Computed values

At the WC level, Ti$_{3}$Nb$_{2}$C$_{4}$ in C2/m ((010) plane strained biaxially by -3.6%) shows an electronic density of states near the Fermi level (within about 0.2 eV) of 0.344 states/eV per atom.
At the PBEsol level, NbCo$_{2}$Pt in P4/mmm (lattice parameters set to VCo$_{2}$Pt values) shows an electronic density of states near the Fermi level (within about 0.2 eV) of 0.608 states/eV per atom, a mean carrier speed at the Fermi energy of 3.025 10⁵ m/s, a spin polarization near E$_{F}$ of -11.06 %, a Hill-averaged shear modulus G$_{H}$ of 191.4 GPa, a Young's modulus (Voigt–Reuss–Hill average) of 492.7 GPa and an elastic modulus C$_{11}$ of 594.2 GPa.